When CaTi$_2$N$_3$ (P$\bar{3}$m1, No. 164) is calculated with anisotropic Eliashberg theory in r2SCAN, the Tc within anisotropic Migdal-Eliashberg theory at the r2SCAN level is 12.2 K.
When C15 LuRh2 (Fd-3m) is calculated with anisotropic Eliashberg theory in r2SCAN, the Tc within anisotropic Migdal-Eliashberg theory at the r2SCAN level is 0.0 K. Experiment gives LuRh2 (Fd-3m) a superconducting temperature of 1.3 K (Laves).